compound & symmetry & system & measured & functional & remark & result \\
\hline
BAl4PSb4 & R3m & - & - & MACE-MPA-0 (machine-learned potential) & - & Voigt–Reuss–Hill shear modulus 26.05 GPa; E_Hill 68.65 GPa; c11 98.27 GPa; c12 43.12 GPa; c13 42.05 GPa; c33 115.2 GPa \\
Sc5Co4Pb & P4/mmm & - & - & r2SCAN meta-GGA & doubtful & bulk modulus B0 82 GPa \\
Na2LiSbS4 & I-4 & with the lattice vectors of Na2LiSbSe4 & - & DFT (PBEsol) & doubtful & electron effective mass m* 0.41 mₑ \\
87R-carborundum & - & - & SiC (cubic, F-43m): smallest direct gap 6.0 eV (300 K) & DFT-LDA & - & theoretical Eg^dir 3.054 eV \\
Rb2InGaAs2O & Cm & at 4 GPa & - & HSE06 hybrid DFT & - & unit cell dimension a 12.39 Å; b-axis lattice constant 4.080 Å; unit-cell edge length c 7.686 Å; density 5.215 g/cm3; average nearest-neighbour interatomic distance 2.402 Å; min. Rb–1NN distance 2.972 Å \\
MoFeIr2 & P4/mmm & - & - & r2SCAN meta-GGA & - & volume 13.5 Å^3/atom \\
MnPt2Sb & I4/mmm & - & - & optB88-vdW & - & density of states within about 0.2 eV of the Fermi energy 0.595 states/eV per atom; mean Fermi speed 4.229 10⁵ m/s; spin polarization P close to the Fermi level -12.29 %; maximum spin magnetic moment on a single atom 3.791 μB \\
ZrTi2NiSi4 & Pm & -1.2% biaxial strain in the (001) plane & - & DFT-LDA & - & volume 14.7 Å^3/atom \\
CaLi2SiTe4 & I-42m & - & - & DFT (PBEsol) & - & lowest zone-center optical phonon frequency (negative if imaginary) 51.15 cm^-1 \\
Cd2CrAl3O8 & R-3m & with the lattice vectors of Zn2CrAl3O8 & - & PBEsol+DMFT & - & theoretical band gap Eg 3.28 eV \\
SrPd2GaAl & I-4m2 & - & - & PET-OMat-S (machine-learned potential) & - & bulk modulus B0 70 GPa \\
V2Hf2O7 & C2/m & - & - & HSE06 hybrid DFT & - & theoretical band gap Eg 2.88 eV \\
RuRh3Al4 & P4/mmm & - & - & MACE-MPA-0 (machine-learned potential) & - & Voigt–Reuss–Hill shear modulus 127.1 GPa; E_Hill 317.1 GPa; c11 380.1 GPa; c12 125.7 GPa; c13 125.1 GPa; c33 372.2 GPa \\
Au2Cu7Sn3 & P3m1 & - & - & vdW-DF-cx & - & density of states within about 0.4 eV of the Fermi energy 0.333 states/eV per atom \\
Ba2GaNbO6 & P4/mmm & - & - & DFT-LDA & - & theoretical Eg^dir 1.077 eV \\
AgRbSn2O3 & R-3m & - & - & rSCAN & doubtful: it includes the strain energy of another functional's geometry & enthalpy of formation -1.09 eV atom⁻¹ \\